Calculated properties

Task: estimate the DFT (r2SCAN) result for ordered K0.5Li0.5Sn2Br5 (I422, tetragonal).
Answer: volume 31 Å³/atom

Task: estimate the PET-OMat-S (machine-learned potential) result for nickel copper antimonide (Ni2CuSb) (P4/mmm, tetragonal).
Answer: volume 13 Å³/atom